crystal & symmetry & case & functional & remark & result \\
\hline
NiMnSrAs$_{2}$ & I$\bar{4}$m2 & Cr atom occupying a Mn lattice site (Cr$_{Mn}$), 1 out of 5 & PBEsol+DMFT & - & highest long-lived on-site d-electron moment in the paramagnetic (PM) phase 3.045 μB; maximum equal-time d-shell moment 3.335 μB \\
W$_{3}$V$_{2}$CN$_{4}$ & P3m1 & neutral missing N atom (Va$_{N}$) (site 3 of 4), 40-atom simulation cell, with respect to the elemental phases & HSE06 & doubtful: it includes the strain energy of another functional's geometry & formation energy -0.48 eV \\
ZrTiGe & I4/mmm & - & r²SCAN & - & DOS near E$_{F}$ (about ±0.4 eV) 0.923 states/eV per atom \\
SbP & R3m & sheet, 2 monolayers & PBEsol+D3(BJ) & - & cleavage energy E$_{cl}$ 1.41 J/m2 \\
Ti3Ir2Pt & P4/mmm & - & rev-vdW-DF2 & - & DOS near E$_{F}$ (about ±0.2 eV) 1.042 states/eV per atom \\
CsRbLi2Cd2Te4 & C222 & - & PBEsol+D3 & - & transverse acoustic velocity v$_{T}$ in polycrystalline form 1.606 km s⁻¹; Debye temperature Θ$_{D}$ from the average sound velocity 168.8 K \\
Au$_{6}$La$_{5}$Ca & C2/m & neutral Ca interstitial (Ca$_{i}$), 24-atom simulation cell, with respect to the elemental phases & r²SCAN & - & formation energy 1.93 eV \\
AuPd$_{2}$Te$_{6}$ & P$\bar{3}$1m & (11$\bar{2}$0) slab, film 14.2 angstroms in thickness & PBEsol & - & surface energy 0.46 J/m2 \\
Cr$_{3}$Hf$_{3}$AsP$_{2}$ & P$\bar{6}$2m & - & WC & - & computed E$_{gap}$ 0.00 eV \\
BaMgAg & I4/mmm & (100) surface, 9.4 Å film & PBEsol+D3(BJ) & - & computed E$_{gap}$ 0.00 eV \\
pyrite-type SnO2 & Pa-3 & Ta substituting for Sn, 1 in 8 & BEEF-vdW & doubtful: it includes the strain energy of another functional's geometry & substitution energy E$_{sub}$ -3.19 eV \\
Ga$_{5}$N$_{2}$As$_{2}$Sb & R3m & (11$\bar{2}$0) slab, film 7.4 angstroms in thickness & TM & - & computed smallest direct gap 1.160 eV \\
CdSn2Te3 & I4/mmm & neutral Cd vacancy, 30-atom cell & r²SCAN & - & DOS near E$_{F}$ (about ±0.4 eV) 0.271 states/eV per atom \\
Pd$_{7}$ScSr$_{2}$P$_{3}$ & I$\bar{4}$m2 & - & HSE06 & - & DOS near E$_{F}$ (about ±0.4 eV) 0.315 states/eV per atom \\
RbMg4Bi3 & P4/mmm & neutral Rb vacancy, 32-atom cell, from the pure elements & r²SCAN & - & formation energy 2.58 eV \\
In$_{3}$PdSc$_{4}$ & P4/mmm & - & PBEsol & - & cell volume per atom 20.6 Å³ per atom \\
BaAgGa3 & I4mm & (100) surface, 9.0 Å film & PBEsol & - & electron work function 3.46 eV \\
Sr$_{5}$As$_{3}$H & P6$_{3}$/mcm & - & DD-r²SCANH & - & computed largest energy gap near the Fermi level 1.510 eV; computed electronic gap between occupied and empty levels 1.510 eV \\
Ba2AlTe4 & P21/m & neutral Al vacancy, 28-atom cell & r²SCAN & - & average displacement of first-nearest-neighbor atoms away from the defect site 0.007 Å; maximum host-atom displacement 0.344 Å \\
Cd5Zn2Se7 & R3m & Bi substituting for Se (site 3 of 7), 1 in 21 & HSE06 & - & computed largest energy gap near the Fermi level 0.636 eV; computed electronic gap between occupied and empty levels 0.636 eV; total spin moment m$_{s}$ of the cell 1 μB; largest local magnetic moment (spin contribution) 0.262 μB \\
Zn$_{3}$Cu$_{2}$Ni & P$\bar{3}$m1 & (10$\bar{1}$0) slab, film 10.6 angstroms in thickness & PBEsol & doubtful & DOS near E$_{F}$ (about ±0.2 eV) 0.384 states/eV per atom \\
MnCoGa & I4mm & (100) surface, 5.9 Å film & HSE12 & - & DOS near E$_{F}$ (about ±0.2 eV) 0.215 states/eV per atom; near-E$_{F}$ spin polarization 31.63 %; largest local magnetic moment (spin contribution) 4.237 μB \\
ordered K$_{2}$Mg$_{0.5}$Cd$_{0.5}$Sn & P$\bar{6}$m2 & Ba atom occupying a K lattice site (Ba$_{K}$) (next to 4 K, 3 Mg and 4 Sn), 1 out of 16 & PBEsol & - & computed electronic gap between occupied and empty levels 0.000 eV \\
Cr$_{3}$W$_{2}$V & P4/mmm & (110) slab, film 8.4 angstroms in thickness & HSE06 & - & computed E$_{gap}$ 0.00 eV \\
Al$_{2}$Ru$_{3}$Ti & Cmmm & - & r²SCAN-L & - & DOS near E$_{F}$ (about ±0.2 eV) 0.682 states/eV per atom \\
SrHI & P4/nmm & sheet, 1L & r²SCAN+D3(BJ)-ATM & - & EA 2.33 eV \\
NiRu$_{4}$Si$_{5}$ & C2/m & - & HSE06 & - & computed E$_{gap}$ 0.00 eV \\
Hf3RuZn2 & - & (110) film, about 9 Å thick & HSE06 & - & DOS near E$_{F}$ (about ±0.2 eV) 0.590 states/eV per atom \\
TiSiO$_{4}$ & Cmmm & (010) slab, film 6.3 angstroms in thickness & GLLB-SC & - & computed smallest direct gap 3.424 eV \\
Y$_{8}$P$_{3}$Te$_{4}$Se & R$\bar{3}$m & - & HISS & - & DOS near E$_{F}$ (about ±0.4 eV) 0.304 states/eV per atom \\
InCaGe & P6$_{3}$/mmc & Ti atom occupying a Ca lattice site (Ti$_{Ca}$) (next to 6 Ge), 1 out of 12 & r²SCAN & - & DOS near E$_{F}$ (about ±0.4 eV) 0.313 states/eV per atom \\
LaCuRhGe2 & I-4m2 & (100) surface, 6.3 Å film & HSE06 & doubtful: it includes the strain energy of another functional's geometry & surface energy 1.30 J/m2 \\